Computed values

Ta(NtBu)(NEt2)3 adsorbed on bare W(110), undissociated, 0.67 molecules/nm² by rev-vdW-DF2 (remark: the same calculation in r2SCAN+rVV10 missed its lab check) => adsorption energy, defined as E(adsorbate/surface) − E(surface) − E(free adsorbate) -2.61 eV